DFT results

Within r²SCAN, the nearest metal to an H on metal at an O vacancy holding two H (charge 0) in amorphous In-Ga oxide (In:Ga = 1:1) (remark: such values missed their lab check; a learned potential made the glass; some sites include a lasting rearrangement of the glass) is found to have a gallium-71 quadrupolar coupling magnitude C_Q averaged across 9 sites where the atom is gallium of 19.7 MHz, a min abs(C_Q) of ⁷¹Ga for 9 sites with Ga as that atom of 12.5 MHz, a maximum absolute ⁷¹Ga quadrupolar coupling constant C_Q among 9 sites where that atom is Ga of 31.2 MHz, a site-to-site variation (1σ) in the magnitude of the ⁷¹Ga nuclear quadrupole coupling constant C_Q among 9 gallium sites of 5.6 MHz, a mean absolute ⁷¹Ga quadrupolar coupling constant C_Q for the 6 GaO_3H_1 sites of 18.7 MHz and a mean absolute ⁷¹Ga quadrupolar coupling constant C_Q for the 3 GaO_4H_1 sites of 21.7 MHz.